Calculated properties

Os on a GaN(0001) substrate by DFT-r2SCAN -> interface energy 2.89 J/m²
WIr on a c-BN(001) substrate by DFT-r2SCAN -> interface energy 4.17 J/m²
ErAu₂ on an AlP(001) substrate by DFT-r2SCAN -> interface energy 0.54 J/m²
Rh on InAs(001) by DFT-r2SCAN -> interface energy 0.28 J/m²
CrB on an AlGaAs₂(001) substrate by DFT-r2SCAN -> interface energy 2.21 J/m²
CrB on an AlGaSb₂(001) substrate by DFT-r2SCAN -> interface energy 1.81 J/m²
Nb on an In₂AsP(110) substrate by DFT-r2SCAN -> interface energy -0.42 J/m²
ZrSi on a Si(001) substrate, with Hf segregation by DFT-r2SCAN -> interface energy 1.23 J/m²
Ti₂In₅ on a Ge(001) substrate by DFT-r2SCAN -> interface energy 0.78 J/m²
RhSn₂ on a c-BN(110) substrate by DFT-r2SCAN -> interface energy 3.66 J/m²
NbRh₃ on an AlGaN₂(0001) substrate by DFT-r2SCAN -> interface energy 1.90 J/m²
Sr on InGaAs2(110) by DFT-r2SCAN -> interface energy -2.39 J/m²